Simulation summary

When the gas-phase dissociative electron attachment e⁻ + AlH(OMe)2 → AlH(OMe) + OCH3⁻ is calculated with ωB97M-V//ωB97X-D3(BJ) (remark: not checked against measurements), the thermodynamic threshold energy at 0 K is 3.48 eV.
When neutral loss of SiH3 on electron ionization of gaseous Al(SiH3)2 (products: Al(SiH3)⁺ + SiH3 + 2 e⁻) is calculated with ωB97M-V//ωB97X-D3(BJ) (remark: not checked against measurements), the thermodynamic threshold energy at 0 K is 8.88 eV.
We ran r²SCAN-D4//ωB97X-D3(BJ) on the gas-phase reaction e + VO2F → VOF + O⁺ + 2e (remark: not checked against measurements) and found that its thermodynamic threshold energy at 0 K is 19.82 eV.
When the gas-phase dissociative electron attachment e⁻ + GeH2(OMe) → GeH(OMe)⁻ + H is calculated with B2GP-PLYP-D3(BJ)//ωB97X-D3(BJ) (remark: not checked against measurements), the thermodynamic threshold energy at 0 K is 1.15 eV.
We ran PBE0-D3(BJ)//ωB97X-D3(BJ) on the gas-phase dissociative electron attachment e⁻ + Zn(EtCp)2 → Zn(EtCp)⁻ (as loosely held pieces) + EtCp (remark: not checked against measurements) and found that its thermodynamic threshold energy at 0 K is 0.67 eV.
We ran ωB97M-V//ωB97X-D3(BJ) on the gas-phase dissociative ionization e⁻ + InMe(AsH3) → In(AsH3)⁺ + CH3 + 2 e⁻ (remark: not checked against measurements) and found that its thermodynamic threshold energy at 0 K is 7.56 eV.
We ran ωB97M-V//ωB97X-D3(BJ) on the appearance of Be⁺ from gas-phase BeCl under electron impact (co-products: Cl + 2 e⁻) (remark: not checked against measurements) and found that its thermodynamic threshold energy at 0 K is 12.89 eV.
When the gas-phase dissociative electron attachment e⁻ + CuCl(py) → Cu(py) + Cl⁻ (py: pyridine) is calculated with r²SCAN-D4//ωB97X-D3(BJ) (remark: not checked against measurements), the thermodynamic threshold energy at 0 K is 1.52 eV.
We ran ωB97M-V//ωB97X-D3(BJ) on the gas-phase dissociative electron attachment e⁻ + MoCp(NH2)2 → MoCp(NH2)⁻ + NH2 (remark: not checked against measurements; a ground state's spin is unsure) and found that its thermodynamic threshold energy at 0 K is 2.81 eV.
We ran B2GP-PLYP-D3(BJ)//ωB97X-D3(BJ) on the gas-phase dissociative electron attachment e⁻ + ZnEt(nBu) → ZnEt + nBu⁻ (remark: not checked against measurements) and found that its thermodynamic threshold energy at 0 K is 2.92 eV.
We ran B2GP-PLYP-D3(BJ)//ωB97X-D3(BJ) on the gas-phase EI fragmentation IrF(CO)3 + e⁻ → [Ir(CO)3]⁺ + F + 2e⁻ (remark: not checked against measurements) and found that its thermodynamic threshold energy at 0 K is 12.39 eV.
When the gas-phase reaction e + Ti(SH) → SH⁺ + Ti + 2e is calculated with ωB97M-V//ωB97X-D3(BJ) (remark: not checked against measurements; a ground state's spin is unsure), the thermodynamic threshold energy at 0 K is 13.47 eV.